Calculated properties

TbHP₄O₁₂ [P2₁/c]; r2SCAN; nearest-neighbour H–O distance: 1.01 Å; nearest-neighbour P–O distance: 1.48 Å; nearest-neighbour Tb–O distance: 2.27 Å